DFT results

With GGA-PBEsol, we obtain for a Se atom occupying a Sb lattice site (Se_{Sb}) (site 2 of 5) in monoclinic BeSb2 in C2/c (substitution level 1/32) an energy of substitution of -0.20 eV.
Calculations on the (001) facet of monoclinic RhTaO4 in P2/c (film 7.7 angstroms in thickness) with r²SCAN+rVV10 yield an electron affinity χ of 5.62 eV.
With PBEsol+DMFT, we obtain for the (110) surface of Mg2Cr2O7 in C2/m (14.8 Å film) a calculated electronic band gap of 0.00 eV.
Calculations on tetragonal La2Ni2FeRuAl4 in P-4m2 with GGA-PBEsol yield a crystallographic density Dx of 6.235 g/cc, an average nearest-neighbor distance of 2.585 Å, an average nearest-neighbor distance around Ru (CN = 4) of 2.452 Å and an average nearest-neighbor distance around Fe (CN = 4) of 2.452 Å.
With LMBJ, we obtain for trigonal BaSr2Bi2 in P-3m1 a reciprocal of the direction-averaged inverse hole effective mass of 0.287 m₀.
With r²SCAN, we obtain for the (10-10) facet of hexagonal Sc2SnN in P6_3/mmc (film 14.1 angstroms in thickness) (remark: doubtful: the cell's symmetry or starting geometry may have kept it from a lower structure) a surface energy γ of 1.85 J m⁻².
With PET-MAD-S 1.6 (machine-learned potential), we obtain for orthorhombic TaMo2BC in Pmc2_1 a Debye temperature ΘD from the average sound velocity of 491.0 K.
With GGA-PBEsol, we obtain for the (010) facet of orthorhombic Sc3Mn2PdGe3 in Amm2 (film 11.3 angstroms in thickness) (remark: not the ground state) a WF of 3.53 eV.